Computed values

With r²SCAN ΔSCF on r²SCAN+rVV10 geometries, we obtain for a surface Ni atom (bonded to 6 Al and 4 Ni, and to 2 C of the adsorbate; 0.1 Å above the adsorbate-free surface's top heavy atom; one of 2 alike) beside intact adsorbed C2H2 on clean (110) surface of NiAl (at a coverage of 1.08/nm²) (remark: its lab check passed, but had no case like this) a core-level Ni 2p3/2 binding energy (from the Fermi level, calibrated to one measured line) of 852.56 eV, a core-level Ni 2p3/2 binding-energy shift (relative to the substrate's own line) of -0.32 eV, an initial-state part of the Ni 2p3/2 shift (relative to the substrate's own line) of -0.19 eV and a final-state (screening) part of the Ni 2p3/2 shift (relative to the substrate's own line) of -0.13 eV. With RPBE ΔSCF on r²SCAN+rVV10 geometries, we obtain for a surface Ni atom (bonded to 4 Si, and to Cl and W of the adsorbate; 0.4 Å above the adsorbate-free surface's top heavy atom) beside reacted WCl6 (split into Cl4W (on Ni and Si) and 2 × Cl (on Si)) on clean NiSi(010) surface (indexed in Pnma with b as the shortest axis) (at a coverage of 0.89/nm²) (remark: its lab check passed, but had no case like this; the thin slab distorts; the surface is metastable, as it has a lower form; its calibration, in a metal, may not carry over; other products may be lower) a core-level Ni 2p3/2 binding energy (from the Fermi level, calibrated to one measured line) of 852.98 eV.